GGA-PBEsol gives HfTaNbWSi2 in Cm a volume of 16.0 Å³/atom.